Calculated properties

| compound | symmetry | functional | result |
|---|---|---|---|
| Sc2IrNi2Pt | P-1 | DFT (r2SCAN) | density 10.89 g/cm^3; avg. NN distance rNN 2.601 angstrom |
| Al2AgAuO4 | P-6m2 | DFT (r2SCAN) | density 7.932 g/cm^3; avg. NN distance rNN 1.967 angstrom; cell parameter a 2.889 angstrom; unit cell dimension c 12.24 angstrom |
| TlAuSe | Cmcm | hybrid DFT (HSE06) | density 8.711 g/cm^3; avg. NN distance rNN 2.684 angstrom; cell parameter a 6.658 angstrom; lattice constant b 7.781 angstrom; unit cell dimension c 7.069 angstrom; mean bond length between the Tl site and its 13 nearest neighbours 3.722 angstrom |
| Li2BeSiTe4 | P1 | DFT-PBEsol | density 4.125 g/cm^3; avg. NN distance rNN 2.458 angstrom; cell parameter a 7.244 angstrom; lattice constant b 7.325 angstrom; unit cell dimension c 8.876 angstrom |
| Zr2Ni4ZnAl | P-3m1 | DFT (r2SCAN) | density 7.361 g/cm^3; avg. NN distance rNN 2.502 angstrom; cell parameter a 4.068 angstrom; unit cell dimension c 8.020 angstrom; mean bond length between the Zr site and its 8 nearest neighbours 2.694 angstrom |
| IrPt4Ni3Si4 | Pm | DFT (r2SCAN) | density 13.44 g/cm^3; avg. NN distance rNN 2.327 angstrom; cell parameter a 5.944 angstrom; lattice constant b 3.705 angstrom; unit cell dimension c 7.078 angstrom; interaxial angle β in the conventional cell 92.09 ° |
| Fr8Pd4SbP3 | Imm2 | DFT (r2SCAN) | density 6.528 g/cm^3; avg. NN distance rNN 2.988 angstrom; cell parameter a 11.48 angstrom; lattice constant b 14.27 angstrom; unit cell dimension c 7.530 angstrom; mean bond length between the P site and its 2 nearest neighbours 2.261 angstrom |
| LuGeNO2 | Imma | DFT (r2SCAN) | density 9.235 g/cm^3; avg. NN distance rNN 1.991 angstrom; cell parameter a 5.269 angstrom; lattice constant b 7.397 angstrom; unit cell dimension c 5.418 angstrom; mean bond length between the Lu site and its 5 nearest neighbours 2.314 angstrom |